First-principles data

When an O atom (bonded to 1 Ga and 2 Zn; 3.96 Å from the defect) at an O vacancy holding one H (charge +1; as H on metal; the missing O was bonded to 2 Ga and 1 Zn; nearest metals Zn at 2.0 Å, Ga at 2.5 Å, Ga at 3.3 Å, In at 3.6 Å and In at 3.7 Å) in InGaZnO$_{4}$ (amorphous, low density, 4.75 g/cm³) is calculated with HSE06 on r²SCAN geometries (remark: such values missed their lab check; a learned potential made the glass; includes a lasting rearrangement of the glass), the quadrupole coupling C_Q of ¹⁷O is 5.10 MHz.
When an O atom (bonded to 2 In and 1 Ga at 1.83 to 2.20 Å) in amorphous mixed oxide of indium, gallium and zinc in the atomic proportions 1:3:2 (defect-free, melt-quenched sample 7) is calculated with r²SCAN with semicore states (remark: such values missed their lab check; a learned potential made the glass), the quadrupole coupling C_Q of ¹⁷O is 4.64 MHz.
When an O atom (bonded to 3 Ga; 2.97 Å from the defect) at interstitial H (charge -1; as a hydroxyl; nearest metals Ga at 2.4 Å, Ga at 2.4 Å, Ga at 2.8 Å, Ga at 3.0 Å and Ga at 3.3 Å) in amorphous Ga$_{2}$O$_{3}$ (a-Ga$_{2}$O$_{3}$) is calculated with DFT-r2SCAN (remark: such values missed their lab check; a learned potential made the glass; metals trap two of the electrons, and in HSE06 such forms are almost never as stable as charge +1; includes a lasting rearrangement of the glass), the quadrupole coupling C_Q of ¹⁷O is 5.36 MHz and the field-gradient asymmetry η is 0.87.
When an O atom (bonded to 1 In, 1 Ga and 1 Zn at 1.82 to 2.13 Å) in amorphous mixed oxide of indium, gallium and zinc in the atomic proportions 3:1:2 (defect-free, melt-quenched sample 2) is calculated with LAK on r²SCAN geometries (remark: such values missed their lab check; a learned potential made the glass), the quadrupole coupling C_Q of ¹⁷O is 4.66 MHz.